Crystal, Space group, Case, experiment, Functional, Remark, Result
Au4Sc2MgSr, R-3m, -, -, HSE12s, -, electronic DOS in a window of about ±0.4 eV centered on the Fermi energy 0.523 states/eV per atom
FeNi6, I4/mmm, "(100) surface, 6.1 Å film", -, r²SCAN, -, electronic DOS in a window of about ±0.2 eV centered on the Fermi energy 0.872 states/eV per atom; spin polarization ratio near the Fermi energy -65.16 %; largest local spin magnetic moment μ_spin 3.191 μ_B
GaTaSc, P4/nmm, "substitutional Sn on the Ga site, substituted fraction x = 1/8", -, HSEsol, -, electronic DOS in a window of about ±0.4 eV centered on the Fermi energy 0.392 states/eV per atom
Pd3PtW2, -, "(110) slab, thickness: approx. 9 Å, indexing: ordered cell, substitution: Ni for outermost Pd", -, r²SCAN, -, work function 5.10 eV
HfPtS4, P-3m1, "neutral S vacancy (next to 3 Hf), 24-atom cell", -, r²SCAN, "doubtful: the moment doesn't fit the electron count, so bands are partly filled on this k-mesh", net spin magnetization integrated over the cell 1.778 μ_B; largest local spin magnetic moment μ_spin 0.255 μ_B
InCo2Mn, Fm-3m, -, -, HSE03, -, electronic DOS in a window of about ±0.4 eV centered on the Fermi energy 0.557 states/eV per atom; spin polarization ratio near the Fermi energy -59.27 %; largest local spin magnetic moment μ_spin 3.796 μ_B
Ag4Hf, I4/mmm, -, -, SOGGA, -, electronic DOS in a window of about ±0.4 eV centered on the Fermi energy 0.514 states/eV per atom
IrCa2B, R3m, "neutral Ir vacancy, relative to the pure elements, supercell of 28 atoms", -, r²SCAN, -, defect formation enthalpy ΔHf 2.38 eV
RuTiSr3O7, I4mm, -, -, PBEsol+DMFT, -, maximum long-time d-shell magnetic moment in the paramagnetic phase 1.018 μ_B; largest instantaneous d-shell moment m_inst 1.787 μ_B
Zn3CaF8, Cm, "neutral F vacancy (site 4 of 8), relative to the pure elements, supercell of 36 atoms", -, SevenNet-l3i5 (machine-learned potential), -, defect formation enthalpy ΔHf 4.18 eV
Ti2Pt3S5Se5, Cm, "sheet, 2 layers", -, HSE06+D3(BJ), doubtful: this k-mesh is coarse for a metal, CBM depth below vacuum 5.43 eV
FeNaO6I, P312, -, -, r2SCAN+rVV10, -, cell volume per atom 12.0 Å3/atom
Sn2Ni3Sb2, P1, "neutral Ni antisite on the Sb site (5-fold site), cell size N_atoms = 35", -, r²SCAN, -, electronic DOS in a window of about ±0.4 eV centered on the Fermi energy 0.454 states/eV per atom
Ga2Ti2Hf, P4/mbm, "(100) surface plane, film thickness 14.4 Å", -, HSE, doubtful: it includes the strain energy of another functional's geometry, γ_surf 2.18 J/m2
Bi2Te3, R3m, "sheet, 1 layer", Bi2Te3 (R-3m): electron affinity = 5.2 eV, rVV10, -, CBM depth below vacuum 4.69 eV
HgAsP, P3m1, "(11-20) surface plane, film thickness 5.2 Å", -, mBEEF, -, VBM depth below vacuum 4.97 eV
SnAs, -, "P substituting for As in a sheet, 1 in 18", -, HSE, -, "cell parameter a 4.033 Å; thickness d from the bottommost to the topmost atom 5.297 Å; doped-site bond distance d_avg, averaged over the 3 nearest neighbours 2.542 Å; change in the in-plane area per atom -0.374 %"
OsRb2F6, Fm-3m, "neutral F self-interstitial, cell size N_atoms = 36", -, r2SCAN+D3(BJ)-ATM, "doubtful: the cells may differ in a second way, such as a distortion that only some of them made, so their differences needn't come from the stated change", electronic DOS in a window of about ±0.4 eV centered on the Fermi energy 0.169 states/eV per atom
MoWS3Se, -, nanosheet, -, optB86b-vdW, doubtful, CBM depth below vacuum 4.28 eV
AuRbTe, P63/mmc, "(11-20) surface plane, film thickness 4.7 Å", -, HSE, -, computed band-gap energy 2.11 eV
VTa2Na9Te12, P3m1, -, -, r²SCAN, -, hole effective mass (harmonic mean over directions) 0.452 m0
Nb3TaTi2, P-1, "(001) surface plane, film thickness 13.8 Å", -, r²SCAN, -, electronic DOS in a window of about ±0.2 eV centered on the Fermi energy 1.441 states/eV per atom
MnFe2GeN, I4/mcm, "(100) surface plane, film thickness 5.1 Å", -, GGA-PBEsol, not the ground state, spin polarization ratio near the Fermi energy -47.98 %
SnPb3Se4, C2/m, "(010) surface plane, film thickness 10.7 Å", -, PET-MAD-S 1.6 (machine-learned potential), -, γ_surf 0.46 J/m2
TaZr4N4, I4/m, "neutral Ta vacancy, relative to the pure elements, supercell of 36 atoms", -, optPBE-vdW, doubtful: it includes the strain energy of another functional's geometry, defect formation enthalpy ΔHf 2.37 eV
WTa2C3, I4/mmm, "(001) surface plane, film thickness 19.8 Å", -, r2SCAN+rVV10+SOC, doubtful: it includes the strain energy of another functional's geometry, γ_surf 1.67 J/m2
Sc2Nb2Fe2Si3Ge, Cm, -, -, HSE, -, electronic DOS in a window of about ±0.4 eV centered on the Fermi energy 0.507 states/eV per atom
SrZn2P2, I4/mmm, "Cu substituting for Zn, 1 in 10", -, r²SCAN, -, substitution energy E_sub 0.57 eV
HgCu2O4, I41/a, "substitutional Ag on the Hg site, substituted fraction x = 1/4", -, vdW-DF, -, net spin magnetization integrated over the cell 1 μ_B; largest local spin magnetic moment μ_spin 0.228 μ_B
Y5S6, C2/m, -, -, GGA-PBEsol, -, electronic DOS in a window of about ±0.4 eV centered on the Fermi energy 0.338 states/eV per atom
Sn3Ge3Si4, Cm, "substitutional As on the Ge site (next to 1 Ge, 1 Si and 2 Sn), substituted fraction x = 1/9", -, rev-vdW-DF2, doubtful: it includes the strain energy of another functional's geometry, substitution energy E_sub 0.40 eV
AuSrAs, P63/mmc, "(11-20) surface plane, film thickness 6.7 Å", -, HSE, -, computed band-gap energy 0.26 eV